Computed values

Calculations on HCHO adsorbed on Ru(0001) precovered with 1.3 hfac per nm² (1.59 nm² cell, hfac: hexafluoroacetylacetonate) with rev-vdW-DF2 yield a net Bader charge of the adsorbate of -0.55 e, a Δφ on adsorption of -0.11 eV and a highest harmonic wavenumber of the adsorbate of 2997 1/cm.